{"formula": "Sn(100)/Ta₂O₅(111)", "xc": "r2SCAN+rVV10", "interfacial spacing d [Å]": 2.17}
{"formula": "Pm-3m HoRh(110) on P-3m1 MgAl2C2(0001)", "xc": "r2SCAN+rVV10", "remark": "this method failed a lab check: work of separation", "ideal work of separation (W_sep) [J/m²]": 1.75}
{"formula": "Ca₃V₂O₈(100) (C2/m)/Mg₂PN₃(100) (Cmc2₁)", "xc": "r2SCAN+rVV10", "ideal work of separation (W_sep) [J/m²]": 1.27, "shortest interatomic distance across the interface [Å]": 1.96, "interfacial dipole energy [eV]": 1.18}
{"formula": "AlSb(110) (F4̄3m) on top of MoO₃(100) (Pnma)", "xc": "r2SCAN+rVV10 with HSE06 band edges", "valence band step from the substrate to the film [eV]": 2.14, "conduction band step from the substrate to the film [eV]": 0.49}
{"formula": "Ir(110) (Fm3̄m)/InS(100) (Pnnm) contact", "xc": "r2SCAN+rVV10 with HSE06 band edges", "remark": "this method failed a lab check: a barrier's change between two metals on one substrate", "Φ_Bn [eV]": 0.34, "Φ_Bp [eV]": 1.55}
{"formula": "Be(0001)/La₂O₃(0001)", "xc": "r2SCAN+rVV10", "interfacial spacing d [Å]": 2.22}
{"formula": "crystalline VN electrode on a-Al₂O₃, with 2 interfacial O atoms per nm²", "xc": "r2SCAN with HSE06 band edges", "remark": "a learned potential made the glass; doubtful", "Φ_Bp [eV]": 3.558}
{"formula": "TaS₂(0001) (P6₃/mmc)/InSe(0001) (R3m) contact", "xc": "r2SCAN+rVV10 with HSE06 band edges", "remark": "this method failed a lab check: a barrier's change between two metals on one substrate", "Φ_Bn [eV]": 1.16, "Φ_Bp [eV]": -0.04}